Crystal & Symmetry & Case & lab value & Functional & Remark & Result \\
\hline
rutile GeO₂ & P4₂/mnm, tetragonal & Pb on the Ge site (Pb_Ge), 12.5% Pb doping & undoped GeO2 (rutile, P42/mnm): band gap 4.6 eV & PBEsol & - & calculated widest band gap in the vicinity of the Fermi level 0.889 eV; calculated electronic gap between occupied and empty levels 0.889 eV \\
rhombohedral Mg₂Pb₃S₃Se₂ & R-3m, rhombohedral & (11-20) surface, 4.0 Å thick film & - & rSCAN & doubtful: it includes the strain energy of another functional's geometry & surface energy 0.22 J m⁻² \\
Ba₂MgAu & - & (110)-oriented film, about 8 Å thick, orientation given in the ordered crystal's axes, with nickel in place of the outermost gold & - & MGGAC & - & average DOS within approximately ±0.2 eV of the Fermi level 0.958 states/eV per atom \\
rhombohedral HfTeHI & R3m, rhombohedral & atomically thin sheet, 2L & - & HISS+SOC & doubtful & EA 2.15 eV \\
orthorhombic W₃CoB₃ & Cmcm, orthorhombic & - & - & HSE06 & - & average DOS within approximately ±0.4 eV of the Fermi level 0.304 states/eV per atom \\
β-AgAlO₂ & - & Sb on the Al site (Sb_Al), 1 out of 8 & undoped AgAlO2 (orthorhombic β, Pna21): band gap 2.95 eV & HSE06 & - & calculated widest band gap in the vicinity of the Fermi level 2.370 eV; calculated electronic gap between occupied and empty levels 2.370 eV \\
cubic V₆AlGe & Pm-3, cubic & neutral Ge monovacancy (v_Ge), periodic cell with 32 atoms & - & r2SCAN & - & mean outward NN displacement Δr around the defect 0.016 Å; max. displacement of host atoms 0.021 Å \\
orthorhombic Fe₂Co₃Pt₃ & Pmmm, orthorhombic & Cu on the Fe site (Cu_Fe), 1 out of 8 & - & PET-OMat-S (machine-learned potential) & - & energy of substitution 0.56 eV \\
tetragonal HfTi₄C₂N₃ & I4mm, tetragonal & Zr on the Hf site (Zr_Hf), 1 out of 5 & - & optPBE-vdW & - & average DOS within approximately ±0.4 eV of the Fermi level 0.335 states/eV per atom \\
trigonal SrLaCu₂Sb₂ & P-3m1, trigonal & K on the La site (K_La), 1 out of 4 & - & TM & doubtful: it includes the strain energy of another functional's geometry & energy of substitution 2.23 eV \\
LiBi & P4/mmm & - & - & PBEsol & - & average DOS within approximately ±0.4 eV of the Fermi level 0.329 states/eV per atom \\
ScAlO₃ perovskite & - & H on the O site (H_O) (site 1 of 2), 1 out of 24 & - & SOGGA11 & - & total spin moment per cell 0.999 Bohr magnetons; largest atomic spin magnetic moment 0.450 Bohr magnetons \\
trigonal Ta₆S₁₁Br & P31m, trigonal & middle dopant pair & - & r2SCAN+D3(BJ)-ATM & doubtful: the cells may differ in a second way, such as a distortion that only some of them made, so their differences needn't come from the stated change & defect pairing energy (negative when pairing is favourable) -0.273 eV \\
IrRhCoCu & P3m1 & (11-20) surface, 4.0 Å film & - & PBEsol & - & average DOS within approximately ±0.2 eV of the Fermi level 1.323 states/eV per atom; spin polarization ratio near the Fermi energy -12.24 %; largest atomic spin magnetic moment 1.868 Bohr magnetons \\
trigonal MnPd₂O₆ & P-31m, trigonal & - & - & r2SCAN+rVV10 & - & C33 50.43 GPa; C44 19.37 GPa; largest atomic spin magnetic moment 2.876 Bohr magnetons; Hill-averaged Poisson ratio 0.239 \\
monoclinic NaO₄I & C2/c, monoclinic & - & - & r2SCAN & - & shortest nearest-neighbor distance 1.779 Å \\
Ti2NiAl & P4/mmm & neutral H interstitial, 32-atom cell, from the pure elements & - & MACE-MPA-0 (machine-learned potential) & - & formation enthalpy -0.36 eV \\
tetragonal YScCu & I4mm, tetragonal & (110) surface, 11.7 Å thick film & - & r2SCAN+D3(BJ)-ATM & - & average DOS within approximately ±0.2 eV of the Fermi level 1.276 states/eV per atom \\
triclinic Sc₂Mo₂BC₂ & P1, triclinic & - & - & HSE06 & - & volume per atom 13.3 A^3/atom \\
tetragonal Cs₂WClBr₅ & I4mm, tetragonal & K on the Cs site (K_Cs), 1 out of 8 & - & PBEsol & - & average DOS within approximately ±0.4 eV of the Fermi level 0.806 states/eV per atom \\
triclinic Be₂Sn₂P₃Sb & P1, triclinic & - & - & LAK & - & calculated bandgap 0.86 eV \\
BaPt₂Zn₄ & - & (100)-oriented film, ca. 8 Å thick, in the ordered crystal's own setting & - & HSEsol & - & average DOS within approximately ±0.2 eV of the Fermi level 0.318 states/eV per atom \\
orthorhombic SrYCuS₃ & Cmcm, orthorhombic & neutral Sr on the Y site (Sr_Y), supercell size: 36 atoms, reference: pure elements & - & r2SCAN & - & formation enthalpy 2.15 eV \\
Ni2CuAl5 & R3m & - & - & OFR2 & - & calculated bandgap 0.00 eV \\